First-principles data

When the F–O complex (Fᵢ–Oᵢ) in diamond-cubic germanium (Fd3̄m) (ground-state structure at each charge state q) is calculated with DFT-HSE06, the V_rel (q = +1, E_F = VBM) is 26.0 Å^3, the relaxation volume in charge state +1 with the Fermi level at the conduction band minimum is 34.2 Å^3, the lowest (most negative or least positive) strain derivative of the formation energy among defect orientations, (001) biaxial tension, charge state +1, Fermi level at the valence band maximum is -157 meV/%, the maximum dE_f/dε over defect orientations for biaxial tensile strain in the (001) plane, q = +1, E_F at the VBM is -144 meV/%, the lowest slope of formation energy vs. tensile strain among defect orientations, uniaxial stress along [110], charge +1, Fermi level at the valence band maximum is -111 meV/% and the strain coefficient of the formation energy (tension positive) for uniaxial loading along [110] with free lateral relaxation, most positive over orientations, charge +1, Fermi level at E_V is -30 meV/%.
We ran r2SCAN+rVV10 on a free-standing Hf₀.₅Zr₀.₅O₂ slab (parent phase: tetragonal P42/nmc, orientation: (101), cation layers: 6) (indexed on a 3.6 × 3.6 × 5.2 Å cell, Hf and Zr in alternate planes, bare, doped with 1 Ti for Hf per 45 Å² cell, dopants in the second cation layer) (remark: not checked against measurements) and found that its energy to dissolve rutile TiO₂ in the host and precipitate monoclinic HfO₂ is 0.109 eV per Ti and its doping-induced change in the vacuum level difference (dopant-side surface minus opposite surface) is 0.07 eV.
When the band of the bend of OH bonded to Hf and In (the lower in wavenumber of 2 such; one mode per cell) at the reacting site after the step O-H* + HfCl4 → O-HfCl3* + HCl on hydroxylated bixbyite In2O3(111), with 3.4 bridging OH per nm² (1.8 nm² cell) is calculated with r2SCAN+rVV10 (remark: such values missed their lab check in r2SCAN+rVV10; the product may have lower forms), the harm. freq. is 517 1/cm and the harmonic frequency ω of the deuterated analog (D for H) is 446 1/cm.
We ran ωB97X-D3(BJ) on gaseous MoOCl(NEt2) (name: chloro(diethylamido)oxomolybdenum) (remark: a ground state's spin is unsure) and found that its Hirshfeld charge on Mo is 0.67 e, its Hirshfeld charge on O is -0.35 e, its Hirshfeld charge on Cl is -0.28 e, its Hirshfeld fragment charge q(NEt2) is -0.03 e, its Hirshfeld atomic spin population of molybdenum is 1.77 and its Hirshfeld atomic spin population of oxygen is -0.01.
We ran ωB97M-V//ωB97X-D3(BJ) on the gas-phase dipolar dissociation e⁻ + AlH₂(OH₂) → AlH₂⁻ + H₂O⁺ + e⁻ (remark: not checked against measurements) and found that its thermochemical threshold E_th(0 K) is 11.96 eV.
We ran DFT-HSE06 on wz-GaN:Sr,Ti with 12.5% Sr and 12.5% Ti as percentages of all cation sites (zero external stress, random alloy modelled by one Ga₃₆Sr₆Ti₆N₄₈ SQS, no domain walls) (remark: the same calculation in r2SCAN+rVV10 missed its lab check) and found that its d33 is 4.3 pm/V, its d31 is -1.7 pm/V, its d15 is -3.5 pm/V and its d33,f (clamped film, along c) is 3.06 pm/V.
When H adatom on amorphous SiO₂ with 4.1 OH/nm² (at an adsorbate coverage of 0.69 per square nanometre) is calculated with rev-vdW-DF2//r2SCAN+rVV10 (remark: the same calculation in r2SCAN+rVV10 missed its lab check; one small patch, and a learned potential made the glass; the surface is metastable, as it has a lower form), the adsorption energy E_ads (negative = exothermic) is -0.11 eV and the adsorption energy relative to ½ H₂ is 2.32 eV.
When the transition state of the gas-phase ligand exchange RhCl(PF3)2 + SiH2Cl2 → RhH(PF3)2 + SiHCl3 (singlet path, step 1 of 2) is calculated with ωB97X-D3(BJ), the distance between the Rh and Cl atoms whose bond is broken in the reaction is 2.32 angstrom, the Mayer bond order of the reaction's scissile Rh–Cl bond is 0.69, the distance between the Si and H atoms whose bond is broken in the reaction is 1.54 angstrom, the Mayer bond order of the reaction's scissile Si–H bond is 0.63, the d(Rh–H) for the bond formed by the reaction is 1.73 angstrom and the Mayer bond index of the Rh-H bond that the reaction creates is 0.31.
When the loss of one H atom from adsorbed CH₃NH₂ to the Mo(111) surface, leaving CH₃NH* and H* is calculated with optB88-vdW//rev-vdW-DF2 (remark: the same calculation in rev-vdW-DF2 missed its lab check), the barrier height from the adsorbed reactant to the transition state is 0.80 eV and the transition-state energy relative to the gas-phase reactant is -0.48 eV.
When wurtzite GaN with Zn on 12.5% of the cation sites and Sn on 12.5% of the cation sites (stress-free, one quasi-random Ga36Zn6Sn6N48 cell) is calculated with DFT (LDA) (remark: not checked against measurements), the ε_⊥(0) relative to c at fixed strain is 11.05 and the static dielectric constant along c at fixed strain is 12.41.
When an isolated slab with 8 metal-atom layers built from bulk P21/c ZrO₂ in the (111) orientation (H₂O coverage of 4 per 49 Å² on each side) is calculated with LDA on r2SCAN+rVV10 geometries (remark: not checked against measurements; sensitive to the arrangement of H), the absolute electrostatic potential energy difference between the vacuum regions on either side of the slab is 0.00 eV.
We ran PBEsol (partly with r2SCAN force constants) + Boltzmann transport (3- and 4-phonon and isotope scattering) on monoclinic gallium sesquioxide (directionally averaged) (remark: not checked against measurements) and found that its κ_lat at room temperature with boundary scattering (L = 20 nm) is 5.82 W/mK, its κ_lat at room temperature with boundary scattering (L = 100 nm) is 9.51 W/mK and its κ_lat at room temperature with boundary scattering (L = 1000 nm) is 14.2 W/mK.